short-circuited V(001)/BaTiO$_3$(001)/V(001) capacitor with a tetragonal P4mm film, 16 cation planes thick, ending in TiO2 below and BaO above, bcc V strained to fit the film, abrupt single-domain model, polarized away from the top interface, at the interface that the polarization points away from / r2SCAN+rVV10 (remark: not checked against measurements; the electrode is strained by up to 5.9%) / film–electrode spacing, measured from the outermost cations to the first electrode plane: 2.62 Å / rumpling of the electrode's first atomic plane: 0.55 Å / Bader charge per unit area of the electrode half nearer the interface: 2.18 e/nm² / mean Bader charge q$_{Bader}$ of the film's outermost O: -1.30 e / maximum O–cation rumpling at the film's termination (positive for O outward): 0.54 Å
polar Pca2_1 Hf$_{0.5}$Zr$_{0.5}$O$_2$(111) slab between the (0001) faces of two ruthenium electrodes shorted together, 6 cation planes thick, ordered alloy, hcp Ru strained to fit the film, abrupt single-domain model, polarization counted from cubic fluorite, with 1/2 F added for each outermost cation at its top interface, polarized toward the top interface, at the interface that the polarization points toward / r2SCAN+rVV10 (remark: not checked against measurements; the film reconstructed here) / film–electrode spacing, measured from the outermost cations to the first electrode plane: 3.02 Å / rumpling of the electrode's first atomic plane: 0.19 Å / Bader charge per unit area of the electrode half nearer the interface: 1.45 e/nm² / mean Bader charge q$_{Bader}$ of the film's outermost F: -0.78 e / mean Bader charge q$_{Bader}$ of the film's outermost O: -1.25 e / maximum F–cation rumpling at the film's termination (positive for F outward): 1.07 Å
shorted FeCAP made of (001)-oriented Pca21 HfO$_2$ and (111)-oriented, carbon-terminated TaC electrodes, 8 cation planes thick, rock-salt TaC strained to fit the film, single domain, polarization counted from cubic fluorite, at the interface that the polarization points away from / r2SCAN+rVV10 (remark: not checked against measurements; an electrode reconstructed; an interface reacted) / film–electrode spacing, measured from the outermost cations to the first electrode plane: 1.92 Å / rumpling of the electrode's first atomic plane: 0.59 Å / Bader charge per unit area of the electrode half nearer the interface: 2.40 e/nm² / mean Bader charge q$_{Bader}$ of the film's outermost O: -1.26 e / maximum O–cation rumpling at the film's termination (positive for O outward): 2.23 Å
polar Pca2_1 Hf$_{0.5}$Zr$_{0.5}$O$_2$(001) slab between the (110) faces of two molybdenum electrodes shorted together, 8 cation planes thick, ordered alloy, bcc Mo strained to fit the film, abrupt single-domain model, polarization counted from cubic fluorite, with 1 O removed for each outermost cation at its top interface, polarized toward the top interface, at the interface that the polarization points toward / r2SCAN+rVV10 (remark: not checked against measurements; the film reconstructed here) / film–electrode spacing, measured from the outermost cations to the first electrode plane: 2.40 Å / rumpling of the electrode's first atomic plane: 0.29 Å / Bader charge per unit area of the electrode half nearer the interface: -4.81 e/nm²
short-circuited Pt(001)/PbTiO$_3$(001)/Pt(001) capacitor with a tetragonal P4mm film, 21 cation planes thick, ending in TiO2, fcc Pt strained to fit the film, abrupt single-domain model, at the interface that the polarization points away from / r2SCAN+rVV10 (remark: not checked against measurements) / film–electrode spacing, measured from the outermost cations to the first electrode plane: 2.35 Å / rumpling of the electrode's first atomic plane: 0.00 Å / Bader charge per unit area of the electrode half nearer the interface: 1.60 e/nm² / mean Bader charge q$_{Bader}$ of the film's outermost O: -1.10 e / maximum O–cation rumpling at the film's termination (positive for O outward): 0.28 Å
shorted capacitor of monoclinic (P21/c) ZrO2 (001) between Ti-ended TiN(111) electrodes, 8 cation planes thick, clamped to the polar phase's lattice, twofold axis a along the polar phase's long axis, rock-salt TiN strained to fit the film, abrupt single-domain model, at the narrower of its two interfaces / r2SCAN+rVV10 (remark: not checked against measurements; the film reconstructed here) / film–electrode spacing, measured from the outermost cations to the first electrode plane: 2.67 Å / rumpling of the electrode's first atomic plane: 0.16 Å / Bader charge per unit area of the electrode half nearer the interface: 5.93 e/nm² / mean Bader charge q$_{Bader}$ of the film's outermost O: -1.42 e / maximum O–cation rumpling at the film's termination (positive for O outward): 1.49 Å
ferroelectric orthorhombic (Pca2_1) HfO$_2$(001) sandwiched between short-circuited Co-terminated CoSi$_2$(001) electrodes, 8 cation planes thick, fluorite-type CoSi2 strained to fit the film, abrupt single-domain model, polarization counted from cubic fluorite, at the interface that the polarization points toward / r2SCAN+rVV10 (remark: not checked against measurements; the electrode is strained by up to 5.6%) / film–electrode spacing, measured from the outermost cations to the first electrode plane: 1.77 Å / rumpling of the electrode's first atomic plane: 0.00 Å / Bader charge per unit area of the electrode half nearer the interface: -2.12 e/nm² / mean Bader charge q$_{Bader}$ of the film's outermost O: -1.27 e / maximum O–cation rumpling at the film's termination (positive for O outward): 0.01 Å
TiB$_2$(0001)/w-GaN(0001)/TiB$_2$(0001) junction in short circuit with Ti termination of both electrodes, 8 cation planes thick, AlB2-type TiB2 strained to fit the film, abrupt single-domain model, at the interface that the polarization points away from / r2SCAN+rVV10 (remark: not checked against measurements; the electrode is strained by up to 5.2%) / film–electrode spacing, measured from the outermost cations to the first electrode plane: 2.62 Å / rumpling of the electrode's first atomic plane: 0.00 Å / Bader charge per unit area of the electrode half nearer the interface: 5.35 e/nm² / mean Bader charge q$_{Bader}$ of the film's outermost N: -1.67 e / maximum N–cation rumpling at the film's termination (positive for N outward): 0.63 Å
a shorted capacitor of tetragonal (P4mm) BaTiO3 (001) between SrO-ended SrIrO3(001) electrodes, 17 cation planes thick, ending in TiO2, cubic perovskite SrIrO3 strained to fit the film, abrupt single-domain model, at the interface that the polarization points toward / r2SCAN+rVV10 (remark: not checked against measurements) / film–electrode spacing, measured from the outermost cations to the first electrode plane: 1.87 Å / rumpling of the electrode's first atomic plane: 0.08 Å / Bader charge per unit area of the electrode half nearer the interface: 1.15 e/nm² / mean Bader charge q$_{Bader}$ of the film's outermost O: -1.31 e / maximum O–cation rumpling at the film's termination (positive for O outward): -0.08 Å
short-circuited Pt(111)/wurtzite Al$_{0.67}$Sc$_{0.33}$N(0001)/Pt(111) capacitor, 8 cation planes thick, ordered alloy with zigzag chains of the rarer cation, fcc Pt strained to fit the film, abrupt single-domain model, with 1/3 H added for each outermost cation at its top interface, polarized away from the top interface, at the interface that the polarization points toward / r2SCAN+rVV10 (remark: not checked against measurements) / film–electrode spacing, measured from the outermost cations to the first electrode plane: 2.41 Å / rumpling of the electrode's first atomic plane: 0.10 Å / Bader charge per unit area of the electrode half nearer the interface: -5.29 e/nm² / mean Bader charge q$_{Bader}$ of the film's outermost N: -2.18 e / maximum N–cation rumpling at the film's termination (positive for N outward): -0.44 Å
a shorted capacitor of wurtzite Al0.67Sc0.33N (0001) between Mo(110) electrodes, 8 cation planes thick, ordered alloy with zigzag chains of the rarer cation, bcc Mo strained to fit the film, abrupt single-domain model, at the interface that the polarization points toward / r2SCAN+rVV10 (remark: not checked against measurements) / film–electrode spacing, measured from the outermost cations to the first electrode plane: 2.59 Å / rumpling of the electrode's first atomic plane: 0.42 Å / Bader charge per unit area of the electrode half nearer the interface: -3.21 e/nm² / mean Bader charge q$_{Bader}$ of the film's outermost N: -2.21 e / maximum N–cation rumpling at the film's termination (positive for N outward): -0.32 Å
a shorted capacitor of polar (Pca21) Hf0.5Zr0.5O2 (001) between TaN(001) electrodes, 8 cation planes thick, ordered alloy, rock-salt TaN strained to fit the film, abrupt single-domain model, polarization counted from cubic fluorite, at the interface that the polarization points away from / r2SCAN+rVV10 (remark: not checked against measurements; the electrode is strained by up to 6.9%; the film reconstructed here) / film–electrode spacing, measured from the outermost cations to the first electrode plane: 2.72 Å / rumpling of the electrode's first atomic plane: 0.40 Å / Bader charge per unit area of the electrode half nearer the interface: 2.05 e/nm² / mean Bader charge q$_{Bader}$ of the film's outermost O: -1.33 e / maximum O–cation rumpling at the film's termination (positive for O outward): 0.89 Å
a shorted capacitor of wurtzite AlN (0001) between IrAl(110) electrodes, 8 cation planes thick, CsCl-type IrAl strained to fit the film, abrupt single-domain model, at the interface that the polarization points away from / r2SCAN+rVV10 (remark: not checked against measurements; the electrode is strained by up to 5.8%) / film–electrode spacing, measured from the outermost cations to the first electrode plane: 2.60 Å / rumpling of the electrode's first atomic plane: 0.48 Å / Bader charge per unit area of the electrode half nearer the interface: 4.77 e/nm² / mean Bader charge q$_{Bader}$ of the film's outermost N: -2.24 e / maximum N–cation rumpling at the film's termination (positive for N outward): 0.67 Å
a shorted capacitor of wurtzite AlN (0001) between Cr(110) electrodes, 8 cation planes thick, bcc Cr strained to fit the film, abrupt single-domain model, at the interface that the polarization points away from / r2SCAN+rVV10 (remark: not checked against measurements) / film–electrode spacing, measured from the outermost cations to the first electrode plane: 2.47 Å / rumpling of the electrode's first atomic plane: 0.48 Å / Bader charge per unit area of the electrode half nearer the interface: 4.76 e/nm² / mean Bader charge q$_{Bader}$ of the film's outermost N: -2.21 e / maximum N–cation rumpling at the film's termination (positive for N outward): 0.69 Å
a shorted capacitor of wurtzite AlN (0001) between Mo(110) electrodes, 6 cation planes thick, bcc Mo strained to fit the film, abrupt single-domain model, at the interface that the polarization points toward / r2SCAN+rVV10 (remark: not checked against measurements) / film–electrode spacing, measured from the outermost cations to the first electrode plane: 2.58 Å / rumpling of the electrode's first atomic plane: 0.13 Å / Bader charge per unit area of the electrode half nearer the interface: -3.93 e/nm² / mean Bader charge q$_{Bader}$ of the film's outermost N: -2.39 e / maximum N–cation rumpling at the film's termination (positive for N outward): -0.61 Å
a shorted capacitor of wurtzite Al0.67Sc0.33N (0001) between SrO-ended SrMoO3(001) electrodes, 8 cation planes thick, ordered alloy with zigzag chains of the rarer cation, cubic perovskite SrMoO3 strained to fit the film, abrupt single-domain model, at the interface that the polarization points away from / r2SCAN+rVV10 (remark: not checked against measurements; an electrode reconstructed) / film–electrode spacing, measured from the outermost cations to the first electrode plane: 2.84 Å / rumpling of the electrode's first atomic plane: 0.37 Å / Bader charge per unit area of the electrode half nearer the interface: 2.38 e/nm² / mean Bader charge q$_{Bader}$ of the film's outermost N: -2.14 e / maximum N–cation rumpling at the film's termination (positive for N outward): 0.65 Å